First-principles data

Compound, Symmetry, Theory, Result
AuIn4Sb, R-3m, r2SCAN+D3(BJ)-ATM, electronic density of states near the Fermi level (within about 0.4 eV) 0.391 states/eV per atom
CaAuZn, Pnma, GGA-PBEsol, electronic density of states near the Fermi level (within about 0.4 eV) 0.524 states/eV per atom; G_Hill 20.52 GPa; polycrystalline Young's modulus (Hill) 56.05 GPa; Γ-point frequency of the computational cell's topmost phonon branch 206.3 1/cm; Poisson's ratio from the Hill-averaged bulk and shear moduli 0.366; isotropic aggregate VP 3.450 km s⁻¹
LaYAg2, Fm-3m, GGA-PBEsol, electronic density of states near the Fermi level (within about 0.4 eV) 0.975 states/eV per atom
GePoTe, P21/m, r2SCAN+rVV10, electronic density of states near the Fermi level (within about 0.4 eV) 0.402 states/eV per atom